Relaxed structures from a DFT study of C substituting for Si at the coincidence interface of tetragonal WSi2(110) with N-terminated TiN(111)

They can include metastable forms and reference structures, such as a clean host or a free molecule. Learned potentials proposed many of the starting structures, and made any amorphous part.

A periodic cell (CN36Si51Ti27W26), relaxed in r2SCAN with the first 30 atoms held:
141
Lattice="9.0291 0 0 4.4596 7.8509 0 0.211 0.8546 23.8092" pbc="T T T"
Ti 1.488 0.871 19.346
Ti 7.527 0.857 19.289
Ti 6.018 3.502 19.304
Ti 9.008 3.496 19.255
Ti 4.458 6.132 19.273
Ti 7.488 6.1 19.286
Ti 10.525 6.139 19.298
Ti 4.536 0.872 19.383
Ti 3.003 3.52 19.427
N 1.38 2.684 20.333
N 7.472 7.735 20.333
N 4.603 2.68 20.39
N 3.004 5.223 20.354
N 8.992 5.24 20.44
N 4.514 7.879 20.362
N 10.48 7.886 20.368
N 7.53 2.649 20.507
N 6.009 5.255 20.503
W 7.517 4.397 21.996
Si 5.136 3.008 22.128
Si 9.947 2.996 22.067
Si 9.708 5.662 22.109
Si 7.502 7.181 22.072
Si 7.518 1.8 22.158
Si 5.261 5.669 22.156
W 2.986 4.462 22.406
W 5.163 8.274 22.364
W 9.798 8.267 22.392
Si 12.005 7.001 22.517
Si 2.984 1.752 22.559
Si 8.378 4.14 0.604
W 8.416 1.544 0.735
Si 1.629 2.869 0.744
Si 6.18 2.86 0.669
W 6.139 5.452 0.733
Si 8.4 6.75 0.738
Si 1.645 0.22 0.817
Si 6.171 0.242 0.753
W 3.924 1.548 0.809
Si 3.899 4.148 0.758
W 10.64 5.459 0.809
Si 3.889 6.782 0.79
Si 2.798 0.874 3.03
Si 7.311 0.878 2.996
Si 5.029 2.173 3.028
Si 9.527 2.172 3.009
W 2.763 3.477 3.036
W 7.276 3.483 3.005
Si 5.029 4.796 2.994
Si 9.526 4.789 3.01
Si 7.251 6.084 2.998
Si 11.756 6.088 3.022
W 4.992 7.406 3.035
W 9.505 7.411 3.035
W 3.903 1.504 5.3
W 8.419 1.499 5.289
Si 1.646 2.811 5.292
Si 6.156 2.81 5.254
Si 3.872 4.108 5.288
Si 8.39 4.11 5.273
W 6.133 5.427 5.282
W 10.651 5.421 5.293
Si 3.871 6.738 5.296
Si 8.392 6.742 5.274
Si 6.108 8.039 5.294
Si 10.623 8.037 5.289
W 7.264 3.42 7.503
Si 5.01 4.751 7.542
Si 7.269 6.085 7.515
W 9.494 7.367 7.549
Si 2.777 0.834 7.595
Si 7.284 0.822 7.584
Si 5.016 2.13 7.587
Si 9.544 2.115 7.565
W 2.746 3.44 7.596
Si 9.545 4.764 7.553
Si 11.752 6.052 7.584
W 4.975 7.378 7.562
Si 8.407 3.884 9.575
W 6.165 5.411 9.675
W 8.373 1.417 9.845
W 3.941 1.487 9.834
Si 3.887 4.126 9.829
W 10.569 5.33 9.829
Si 3.875 6.692 9.825
Si 6.15 2.759 9.865
Si 8.328 6.885 9.857
Si 10.623 7.931 9.853
Si 6.054 7.977 9.91
Si 1.681 2.644 9.975
C 8.326 5.29 10.726
Si 5.266 4.944 11.808
W 9.336 3.835 11.949
W 2.952 3.687 12.114
Si 4.473 0.991 12.278
Si 7.699 1.054 12.293
N 10.539 8.216 12.959
N 7.648 2.632 13.202
N 4.463 2.566 13.268
N 1.52 2.653 13.316
N 9.09 5.229 13.33
N 3.015 5.293 13.291
N 5.965 5.251 13.323
N 7.693 7.979 13.269
N 13.35 7.993 13.291
Ti 5.999 7.115 14.228
Ti 7.507 4.35 14.313
Ti 12.042 6.87 14.344
Ti 2.954 1.81 14.424
Ti 10.558 4.402 14.443
Ti 8.973 6.885 14.381
Ti 6.018 1.846 14.497
Ti 9.116 1.814 14.468
Ti 4.498 4.355 14.48
N 1.537 0.873 15.622
N 4.548 0.908 15.649
N 7.521 0.924 15.635
N 6.037 3.537 15.641
N 7.499 6.147 15.556
N 4.495 6.164 15.594
N 10.522 6.168 15.643
N 3.013 3.512 15.688
N 9.017 3.535 15.665
Ti 6.032 5.278 16.768
Ti 9.016 5.262 16.82
Ti 4.463 7.892 16.842
Ti 7.498 7.903 16.828
Ti 1.536 2.621 16.873
Ti 4.531 2.652 16.895
Ti 7.503 2.67 16.858
Ti 2.978 5.276 16.881
Ti 10.529 7.887 16.869
N 5.997 6.996 18.033
N 8.997 6.995 18.048
N 3.026 1.762 18.104
N 6.03 1.772 18.078
N 9.031 1.766 18.055
N 4.514 4.391 18.067
N 7.499 4.397 18.059
N 10.522 4.386 18.067
N 12.006 6.996 18.092

A slab (CN36Si51Ti27W26), relaxed in r2SCAN with the first 30 atoms held:
141
Lattice="9.0291 0 0 4.4596 7.8509 0 0 0 35.81" pbc="T T F"
Ti 9.008 3.496 12.332
Ti 1.488 0.871 12.423
Ti 7.527 0.857 12.367
Ti 6.018 3.502 12.382
Ti 4.458 6.132 12.35
Ti 7.488 6.1 12.364
Ti 10.525 6.139 12.375
Ti 4.536 0.872 12.461
Ti 3.003 3.52 12.505
N 0.054 0.028 13.44
N 6.02 0.035 13.446
N 10.409 2.684 13.41
N 3.004 5.223 13.431
N 7.472 7.735 13.411
N 4.603 2.68 13.467
N 8.992 5.24 13.517
N 7.53 2.649 13.585
N 6.009 5.255 13.58
Si 9.947 2.996 15.145
W 7.517 4.397 15.073
Si 7.518 1.8 15.235
Si 5.136 3.008 15.206
Si 5.261 5.669 15.233
Si 9.708 5.662 15.187
Si 7.502 7.181 15.15
W 0.703 0.423 15.442
W 5.338 0.416 15.47
W 2.986 4.462 15.484
Si 2.984 1.752 15.637
Si 12.005 7.001 15.594
N 0.004 0.006 6.504
N 3.015 0.007 6.503
N 6.024 0.007 6.506
N 1.492 2.623 6.503
N 4.501 2.624 6.509
N 7.509 2.622 6.502
N 2.978 5.239 6.507
N 5.985 5.24 6.502
N 8.997 5.24 6.5
Ti 6.003 1.746 7.249
Ti 9.016 1.747 7.241
Ti 4.48 4.364 7.25
Ti 7.491 4.364 7.228
Ti 10.502 4.364 7.243
Ti 5.968 6.983 7.241
Ti 8.979 6.983 7.241
Ti 11.988 6.981 7.25
Ti 2.996 1.747 7.251
N 1.523 0.889 8.785
N 4.514 0.888 8.792
N 7.529 0.887 8.778
N 2.999 3.492 8.793
N 6.004 3.5 8.792
N 9.022 3.5 8.787
N 4.487 6.113 8.779
N 7.495 6.121 8.787
N 10.5 6.115 8.782
Ti 0.012 0.014 9.907
Ti 3.028 0.015 9.899
Ti 6.038 0.016 9.918
Ti 1.509 2.629 9.9
Ti 4.508 2.627 9.926
Ti 7.519 2.622 9.881
Ti 2.988 5.245 9.919
Ti 5.99 5.25 9.88
Ti 9.018 5.254 9.875
N 6.025 1.76 11.137
N 9.027 1.759 11.118
N 4.503 4.373 11.138
N 7.501 4.371 11.124
N 10.514 4.376 11.126
N 5.984 6.986 11.118
N 8.995 6.986 11.127
N 3.016 1.759 11.155
N 12.002 6.991 11.154
Si 8.593 5.018 17.494
Si 6.386 1.121 17.641
W 8.63 2.421 17.617
Si 6.396 3.739 17.561
Si 10.871 3.748 17.636
Si 4.115 5.025 17.645
W 6.354 6.333 17.62
Si 8.615 7.627 17.633
Si 1.86 1.098 17.707
W 4.141 2.425 17.69
W 10.855 6.337 17.7
Si 13.128 7.658 17.68
W 0.749 0.453 19.922
W 5.264 0.46 19.923
Si 3.014 1.772 19.916
Si 7.528 1.776 19.889
Si 5.252 3.076 19.92
Si 9.745 3.07 19.893
W 2.983 4.373 19.915
W 7.497 4.38 19.896
Si 5.247 5.693 19.886
Si 9.742 5.686 19.909
Si 7.471 6.982 19.895
Si 11.973 6.983 19.915
Si 1.871 1.105 22.177
Si 6.389 1.107 22.177
W 4.128 2.425 22.18
W 8.638 2.42 22.181
Si 6.389 3.738 22.169
Si 10.875 3.724 22.158
Si 4.1 5.034 22.182
Si 8.612 5.027 22.185
W 6.354 6.34 22.173
W 10.865 6.337 22.185
Si 8.614 7.655 22.171
Si 13.117 7.652 22.184
W 0.751 0.463 24.422
W 5.269 0.456 24.435
Si 2.99 1.768 24.435
Si 5.26 3.073 24.43
W 2.977 4.383 24.42
Si 7.49 7.012 24.41
Si 7.521 1.76 24.484
Si 9.755 3.073 24.503
W 7.512 4.387 24.457
Si 5.225 5.691 24.473
Si 9.756 5.684 24.488
Si 11.996 7.003 24.477
C 3.209 4.481 26.463
W 4.158 2.465 26.619
W 6.332 6.41 26.62
Si 1.866 1.08 26.661
W 8.639 2.374 26.74
Si 6.384 3.692 26.689
Si 8.578 5.234 26.721
W 10.883 6.284 26.72
Si 6.385 1.027 26.774
Si 8.627 7.738 26.759
Si 13.132 7.662 26.764
Si 1.956 3.327 27.502
W 4.405 5.186 27.877
W 9.359 4.381 28.838
Si 7.079 5.376 28.759
Si 5.17 3.084 28.912
Si 7.49 2.845 28.979
Si 11.379 5.645 29.248

A slab (N36Si52Ti27W26), relaxed in r2SCAN with the first 30 atoms held:
141
Lattice="9.0291 0 0 4.4596 7.8509 0 0 0 35.81" pbc="T T F"
Ti 9.008 3.496 12.332
Ti 1.488 0.871 12.423
Ti 7.527 0.857 12.367
Ti 6.018 3.502 12.382
Ti 4.458 6.132 12.35
Ti 7.488 6.1 12.364
Ti 10.525 6.139 12.375
Ti 4.536 0.872 12.461
Ti 3.003 3.52 12.505
N 0.054 0.028 13.44
N 6.02 0.035 13.446
N 10.409 2.684 13.41
N 3.004 5.223 13.431
N 7.472 7.735 13.411
N 4.603 2.68 13.467
N 8.992 5.24 13.517
N 7.53 2.649 13.585
N 6.009 5.255 13.58
Si 9.947 2.996 15.145
W 7.517 4.397 15.073
Si 7.518 1.8 15.235
Si 5.136 3.008 15.206
Si 5.261 5.669 15.233
Si 9.708 5.662 15.187
Si 7.502 7.181 15.15
W 0.703 0.423 15.442
W 5.338 0.416 15.47
W 2.986 4.462 15.484
Si 2.984 1.752 15.637
Si 12.005 7.001 15.594
N 0.004 0.006 6.504
N 3.015 0.007 6.503
N 6.024 0.007 6.506
N 1.492 2.623 6.503
N 4.501 2.624 6.509
N 7.509 2.622 6.502
N 2.978 5.239 6.507
N 5.985 5.24 6.502
N 8.997 5.24 6.499
Ti 6.004 1.746 7.249
Ti 9.016 1.747 7.241
Ti 4.481 4.364 7.25
Ti 7.491 4.364 7.228
Ti 10.502 4.364 7.243
Ti 5.968 6.983 7.241
Ti 8.979 6.983 7.241
Ti 11.988 6.981 7.25
Ti 2.996 1.747 7.251
N 1.523 0.889 8.785
N 4.514 0.888 8.792
N 7.529 0.887 8.778
N 2.999 3.492 8.793
N 6.004 3.5 8.792
N 9.022 3.5 8.787
N 4.487 6.113 8.779
N 7.495 6.121 8.787
N 10.5 6.115 8.782
Ti 0.012 0.014 9.908
Ti 3.028 0.015 9.899
Ti 6.038 0.016 9.918
Ti 1.509 2.629 9.9
Ti 4.508 2.627 9.926
Ti 7.519 2.621 9.881
Ti 2.988 5.245 9.92
Ti 5.99 5.25 9.879
Ti 9.018 5.254 9.875
N 6.025 1.76 11.137
N 9.027 1.759 11.118
N 4.503 4.373 11.138
N 7.501 4.371 11.124
N 10.514 4.375 11.126
N 5.984 6.986 11.118
N 8.995 6.986 11.127
N 3.016 1.759 11.155
N 12.002 6.991 11.154
Si 8.592 5.017 17.495
Si 6.386 1.12 17.641
W 8.629 2.42 17.619
Si 6.394 3.738 17.56
Si 10.87 3.747 17.635
Si 4.115 5.025 17.645
W 6.353 6.332 17.62
Si 8.613 7.625 17.632
Si 1.86 1.098 17.708
W 4.139 2.424 17.692
W 10.855 6.336 17.7
Si 13.128 7.657 17.679
W 0.749 0.451 19.925
W 5.261 0.456 19.926
Si 3.014 1.769 19.918
Si 7.526 1.774 19.887
Si 5.252 3.072 19.917
Si 9.745 3.069 19.894
W 2.982 4.373 19.921
W 7.495 4.378 19.895
Si 5.246 5.691 19.887
Si 9.74 5.685 19.906
Si 7.469 6.981 19.894
Si 11.971 6.983 19.91
Si 1.869 1.105 22.178
Si 6.381 1.102 22.173
W 4.121 2.426 22.182
W 8.632 2.421 22.179
Si 6.383 3.729 22.168
Si 10.892 3.724 22.172
Si 4.095 5.027 22.176
Si 8.608 5.025 22.165
W 6.355 6.334 22.178
W 10.868 6.329 22.184
Si 8.609 7.654 22.189
Si 13.114 7.651 22.183
W 0.752 0.452 24.417
W 5.259 0.45 24.421
Si 5.234 5.691 24.438
Si 9.751 5.693 24.45
Si 3.01 1.75 24.451
Si 7.512 1.748 24.458
Si 5.236 3.05 24.462
Si 9.764 3.068 24.457
W 2.974 4.38 24.468
W 7.492 4.374 24.46
Si 7.473 7.005 24.457
Si 11.975 7.015 24.472
Si 6.47 3.565 26.626
Si 1.891 1.03 26.709
W 4.213 2.395 26.69
W 8.723 2.391 26.662
Si 11.015 3.564 26.737
Si 4.045 5.215 26.655
Si 8.579 5.216 26.665
W 10.817 6.346 26.658
W 6.308 6.358 26.656
Si 8.608 7.697 26.729
Si 13.144 7.7 26.733
Si 6.456 0.99 26.971
W 5.148 4.249 28.573
W 9.514 4.173 28.606
Si 11.794 5.105 28.726
Si 7.421 2.88 28.845
Si 7.379 5.426 28.779
Si 5.329 1.779 29.015

A slab (CN36Si51Ti27W26), relaxed in r2SCAN with the first 30 atoms held:
141
Lattice="9.0291 0 0 4.4596 7.8509 0 0 0 35.81" pbc="T T F"
Ti 9.008 3.496 12.332
Ti 1.488 0.871 12.423
Ti 7.527 0.857 12.367
Ti 6.018 3.502 12.382
Ti 4.458 6.132 12.35
Ti 7.488 6.1 12.364
Ti 10.525 6.139 12.375
Ti 4.536 0.872 12.461
Ti 3.003 3.52 12.505
N 0.054 0.028 13.44
N 6.02 0.035 13.446
N 10.409 2.684 13.41
N 3.004 5.223 13.431
N 7.472 7.735 13.411
N 4.603 2.68 13.467
N 8.992 5.24 13.517
N 7.53 2.649 13.585
N 6.009 5.255 13.58
Si 9.947 2.996 15.145
W 7.517 4.397 15.073
Si 7.518 1.8 15.235
Si 5.136 3.008 15.206
Si 5.261 5.669 15.233
Si 9.708 5.662 15.187
Si 7.502 7.181 15.15
W 0.703 0.423 15.442
W 5.338 0.416 15.47
W 2.986 4.462 15.484
Si 2.984 1.752 15.637
Si 12.005 7.001 15.594
N 0.003 0.006 6.504
N 3.014 0.007 6.503
N 6.023 0.007 6.506
N 1.492 2.623 6.503
N 4.501 2.624 6.509
N 7.508 2.622 6.502
N 2.977 5.239 6.507
N 5.985 5.24 6.502
N 8.997 5.241 6.499
Ti 6.003 1.746 7.249
Ti 9.016 1.747 7.241
Ti 4.48 4.364 7.25
Ti 7.491 4.364 7.228
Ti 10.502 4.364 7.243
Ti 5.968 6.983 7.241
Ti 8.978 6.983 7.241
Ti 11.988 6.981 7.25
Ti 2.995 1.747 7.251
N 1.523 0.889 8.785
N 4.513 0.888 8.792
N 7.528 0.887 8.778
N 2.999 3.492 8.793
N 6.003 3.5 8.792
N 9.021 3.5 8.787
N 4.487 6.113 8.779
N 7.495 6.121 8.787
N 10.5 6.115 8.782
Ti 0.012 0.014 9.908
Ti 3.028 0.015 9.899
Ti 6.038 0.016 9.918
Ti 1.509 2.629 9.9
Ti 4.508 2.627 9.926
Ti 7.519 2.622 9.881
Ti 2.988 5.245 9.919
Ti 5.99 5.25 9.88
Ti 9.017 5.254 9.875
N 6.025 1.76 11.137
N 9.026 1.759 11.118
N 4.503 4.373 11.138
N 7.501 4.371 11.124
N 10.514 4.376 11.126
N 5.984 6.986 11.118
N 8.995 6.986 11.127
N 3.016 1.759 11.155
N 12.002 6.991 11.154
Si 8.595 5.017 17.495
Si 6.387 1.119 17.641
W 8.631 2.421 17.618
Si 6.397 3.738 17.56
Si 10.872 3.747 17.636
Si 4.116 5.024 17.645
W 6.355 6.331 17.618
Si 8.616 7.625 17.631
Si 1.861 1.098 17.708
W 4.142 2.425 17.69
W 10.857 6.336 17.7
Si 13.13 7.657 17.679
W 0.751 0.452 19.922
W 5.265 0.458 19.922
Si 3.017 1.77 19.916
Si 7.531 1.775 19.887
Si 5.254 3.072 19.918
Si 9.748 3.069 19.897
W 2.985 4.371 19.919
W 7.5 4.379 19.896
Si 5.249 5.692 19.885
Si 9.745 5.686 19.909
Si 7.473 6.982 19.889
Si 11.973 6.982 19.916
Si 1.872 1.103 22.175
Si 6.39 1.103 22.175
W 4.13 2.423 22.183
W 8.64 2.418 22.181
Si 6.393 3.732 22.164
Si 10.894 3.728 22.181
Si 4.097 5.027 22.17
Si 8.617 5.029 22.181
W 6.359 6.34 22.165
W 10.874 6.333 22.186
Si 8.618 7.653 22.173
Si 13.119 7.651 22.185
W 5.279 0.441 24.431
W 0.744 0.455 24.42
Si 3.001 1.748 24.44
Si 5.246 3.057 24.441
W 7.509 4.378 24.443
Si 5.242 5.692 24.417
Si 7.491 7.004 24.419
Si 7.52 1.756 24.48
Si 9.748 3.064 24.465
W 2.971 4.381 24.47
Si 9.774 5.694 24.509
Si 11.986 6.998 24.487
W 4.169 2.389 26.643
Si 4.149 5.081 26.638
W 6.325 6.381 26.578
Si 1.855 1.038 26.721
W 8.649 2.427 26.697
Si 10.96 3.508 26.731
Si 6.387 3.659 26.686
Si 8.53 5.218 26.672
Si 8.626 7.713 26.737
Si 6.392 1.025 26.803
Si 13.15 7.721 26.786
W 10.869 6.308 26.851
W 9.636 4.393 28.596
Si 5.761 5.125 28.638
W 3.262 4.249 28.723
Si 7.484 3.129 28.897
C 11.06 5.768 28.922
Si 5.205 2.682 29.05

A slab (CN36Si51Ti27W26), relaxed in r2SCAN with the first 30 atoms held:
141
Lattice="9.0291 0 0 4.4596 7.8509 0 0 0 35.81" pbc="T T F"
Ti 9.008 3.496 12.332
Ti 1.488 0.871 12.423
Ti 7.527 0.857 12.367
Ti 6.018 3.502 12.382
Ti 4.458 6.132 12.35
Ti 7.488 6.1 12.364
Ti 10.525 6.139 12.375
Ti 4.536 0.872 12.461
Ti 3.003 3.52 12.505
N 0.054 0.028 13.44
N 6.02 0.035 13.446
N 10.409 2.684 13.41
N 3.004 5.223 13.431
N 7.472 7.735 13.411
N 4.603 2.68 13.467
N 8.992 5.24 13.517
N 7.53 2.649 13.585
N 6.009 5.255 13.58
Si 9.947 2.996 15.145
W 7.517 4.397 15.073
Si 7.518 1.8 15.235
Si 5.136 3.008 15.206
Si 5.261 5.669 15.233
Si 9.708 5.662 15.187
Si 7.502 7.181 15.15
W 0.703 0.423 15.442
W 5.338 0.416 15.47
W 2.986 4.462 15.484
Si 2.984 1.752 15.637
Si 12.005 7.001 15.594
N 0.004 0.006 6.504
N 3.015 0.007 6.502
N 6.024 0.007 6.506
N 1.492 2.623 6.503
N 4.501 2.624 6.508
N 7.509 2.622 6.502
N 2.978 5.239 6.507
N 5.985 5.24 6.501
N 8.997 5.24 6.499
Ti 6.003 1.746 7.248
Ti 9.016 1.747 7.241
Ti 4.481 4.364 7.249
Ti 7.491 4.364 7.228
Ti 10.502 4.364 7.242
Ti 5.968 6.983 7.24
Ti 8.979 6.983 7.241
Ti 11.988 6.981 7.249
Ti 2.996 1.747 7.25
N 1.523 0.889 8.785
N 4.514 0.888 8.792
N 7.529 0.887 8.778
N 2.999 3.493 8.793
N 6.004 3.5 8.792
N 9.022 3.5 8.786
N 4.487 6.113 8.779
N 7.495 6.121 8.787
N 10.5 6.115 8.782
Ti 0.012 0.014 9.907
Ti 3.028 0.015 9.899
Ti 6.038 0.016 9.917
Ti 1.509 2.629 9.9
Ti 4.508 2.627 9.926
Ti 7.519 2.622 9.881
Ti 2.988 5.245 9.919
Ti 5.99 5.25 9.879
Ti 9.018 5.254 9.875
N 6.025 1.76 11.137
N 9.026 1.759 11.118
N 4.503 4.373 11.137
N 7.501 4.371 11.124
N 10.514 4.376 11.125
N 5.984 6.986 11.118
N 8.995 6.986 11.127
N 3.016 1.759 11.155
N 12.002 6.991 11.154
Si 8.595 5.016 17.497
Si 6.387 1.119 17.641
W 8.632 2.418 17.615
Si 6.396 3.736 17.56
Si 10.872 3.745 17.636
Si 4.117 5.022 17.647
W 6.355 6.33 17.617
Si 8.616 7.624 17.631
Si 1.862 1.096 17.709
W 4.141 2.423 17.69
W 10.857 6.334 17.698
Si 13.13 7.655 17.68
W 0.752 0.448 19.919
W 5.266 0.454 19.919
Si 3.015 1.767 19.92
Si 7.53 1.772 19.886
Si 5.254 3.07 19.922
Si 9.749 3.066 19.898
W 2.985 4.372 19.919
W 7.499 4.375 19.888
Si 5.249 5.688 19.889
Si 9.745 5.682 19.906
Si 7.473 6.979 19.892
Si 11.975 6.981 19.913
Si 1.871 1.096 22.182
Si 6.389 1.099 22.167
W 4.123 2.418 22.177
W 8.646 2.402 22.172
Si 6.391 3.726 22.185
Si 10.891 3.721 22.186
Si 4.1 5.025 22.177
Si 8.616 5.022 22.157
W 6.355 6.341 22.164
W 10.866 6.327 22.187
Si 8.61 7.65 22.178
Si 13.122 7.645 22.187
W 0.756 0.433 24.43
W 5.269 0.447 24.419
Si 2.991 1.758 24.448
Si 5.251 3.059 24.448
W 7.481 4.355 24.372
Si 5.26 5.683 24.449
Si 7.503 6.966 24.443
Si 7.517 1.75 24.468
Si 9.729 3.077 24.476
W 2.974 4.386 24.471
Si 9.734 5.677 24.476
Si 11.979 7.003 24.471
Si 6.505 3.711 26.624
W 6.431 6.346 26.649
Si 8.561 7.798 26.636
W 8.658 2.342 26.687
W 4.171 2.435 26.659
Si 10.88 3.588 26.689
Si 4.081 5.16 26.665
Si 1.859 1.054 26.753
Si 6.388 1.053 26.8
W 10.802 6.331 26.758
Si 13.166 7.677 26.753
C 8.595 6.097 27.386
W 9.411 4.634 28.37
Si 5.614 4.988 28.593
W 3.225 4.119 28.705
Si 7.5 3.016 28.84
Si 5.194 2.59 29.085
Si 11.222 6.176 29.331

A slab (CN36Si51Ti27W26), relaxed in r2SCAN with the first 30 atoms held:
141
Lattice="9.0291 0 0 4.4596 7.8509 0 0 0 35.81" pbc="T T F"
Ti 9.008 3.496 12.332
Ti 1.488 0.871 12.423
Ti 7.527 0.857 12.367
Ti 6.018 3.502 12.382
Ti 4.458 6.132 12.35
Ti 7.488 6.1 12.364
Ti 10.525 6.139 12.375
Ti 4.536 0.872 12.461
Ti 3.003 3.52 12.505
N 0.054 0.028 13.44
N 6.02 0.035 13.446
N 10.409 2.684 13.41
N 3.004 5.223 13.431
N 7.472 7.735 13.411
N 4.603 2.68 13.467
N 8.992 5.24 13.517
N 7.53 2.649 13.585
N 6.009 5.255 13.58
Si 9.947 2.996 15.145
W 7.517 4.397 15.073
Si 7.518 1.8 15.235
Si 5.136 3.008 15.206
Si 5.261 5.669 15.233
Si 9.708 5.662 15.187
Si 7.502 7.181 15.15
W 0.703 0.423 15.442
W 5.338 0.416 15.47
W 2.986 4.462 15.484
Si 2.984 1.752 15.637
Si 12.005 7.001 15.594
N 0.004 0.006 6.504
N 3.015 0.007 6.503
N 6.024 0.007 6.506
N 1.492 2.623 6.503
N 4.501 2.624 6.509
N 7.509 2.622 6.502
N 2.978 5.239 6.507
N 5.985 5.24 6.502
N 8.997 5.24 6.499
Ti 6.004 1.746 7.249
Ti 9.016 1.747 7.241
Ti 4.481 4.364 7.25
Ti 7.491 4.364 7.228
Ti 10.502 4.364 7.243
Ti 5.968 6.983 7.241
Ti 8.979 6.983 7.241
Ti 11.988 6.981 7.25
Ti 2.996 1.747 7.25
N 1.523 0.889 8.785
N 4.514 0.888 8.792
N 7.529 0.887 8.778
N 2.999 3.492 8.793
N 6.004 3.5 8.792
N 9.022 3.5 8.787
N 4.487 6.113 8.779
N 7.495 6.121 8.787
N 10.5 6.115 8.782
Ti 0.012 0.014 9.908
Ti 3.028 0.015 9.899
Ti 6.038 0.016 9.918
Ti 1.509 2.629 9.9
Ti 4.508 2.627 9.926
Ti 7.519 2.621 9.881
Ti 2.988 5.245 9.92
Ti 5.99 5.25 9.88
Ti 9.018 5.254 9.875
N 6.025 1.76 11.137
N 9.027 1.759 11.118
N 4.503 4.373 11.138
N 7.501 4.371 11.124
N 10.514 4.376 11.126
N 5.984 6.985 11.118
N 8.995 6.986 11.127
N 3.016 1.759 11.155
N 12.002 6.991 11.154
Si 8.593 5.017 17.493
Si 6.386 1.12 17.64
W 8.63 2.421 17.618
Si 6.396 3.739 17.56
Si 10.871 3.748 17.636
Si 4.115 5.025 17.646
W 6.354 6.332 17.62
Si 8.614 7.626 17.631
Si 1.859 1.098 17.708
W 4.14 2.425 17.691
W 10.855 6.336 17.7
Si 13.129 7.658 17.678
W 0.749 0.453 19.924
W 5.262 0.459 19.923
Si 3.015 1.771 19.917
Si 7.528 1.776 19.885
Si 5.251 3.073 19.918
Si 9.746 3.07 19.895
W 2.983 4.373 19.921
W 7.497 4.378 19.896
Si 5.247 5.693 19.887
Si 9.743 5.686 19.909
Si 7.469 6.981 19.891
Si 11.972 6.984 19.911
Si 1.871 1.106 22.174
Si 6.386 1.104 22.175
W 4.125 2.428 22.184
W 8.636 2.417 22.181
Si 6.385 3.732 22.158
Si 10.893 3.728 22.183
Si 4.095 5.03 22.178
Si 8.609 5.026 22.175
W 6.354 6.338 22.176
W 10.87 6.332 22.181
Si 8.612 7.657 22.174
Si 13.117 7.651 22.183
W 0.748 0.456 24.424
W 5.268 0.452 24.416
Si 3.001 1.756 24.445
Si 5.228 5.694 24.442
Si 9.767 5.701 24.446
Si 7.472 7.011 24.44
Si 7.514 1.76 24.474
Si 5.24 3.067 24.451
Si 9.746 3.062 24.462
W 2.974 4.385 24.481
W 7.5 4.381 24.45
Si 11.989 7.002 24.488
Si 8.593 5.2 26.594
W 6.359 6.316 26.636
Si 1.856 1.019 26.741
W 4.191 2.401 26.672
W 8.682 2.394 26.69
Si 10.993 3.526 26.725
Si 6.371 3.691 26.715
Si 4.096 5.109 26.747
Si 8.623 7.723 26.712
Si 6.396 1.052 26.781
W 10.82 6.375 26.759
Si 13.164 7.696 26.77
C 7.211 5.058 28.064
W 9.523 4.261 28.58
W 3.029 4.342 28.812
Si 7.316 3.268 28.923
Si 5.002 2.771 28.999
Si 10.788 6.359 29.249
